A surface N atom (bonded to 2 Si, and to Al of the adsorbate; level with the adsorbate-free surface's top heavy atom; one of 2 alike) beside reacted AlMe2Cl (split into CH3Al (on N), CH3 (on Si) and Cl (on Si)) on bare β-Si3N4(10-10) (coverage 0.76 per nm²) was studied in r²SCAN+rVV10 (remark: other products may be lower), where its nitrogen–silicon bond length equals 1.69 Å and its N–Al(ads) bond length equals 1.84 Å.
Ge on Si's site next to N on O's site in α-quartz SiO2 (P3221) (charge 0, C1 symmetry) was studied in DFT-r2SCAN, where its d(N–Si) at the defect equals 1.718 Å and its net μ_spin equals 1 μB.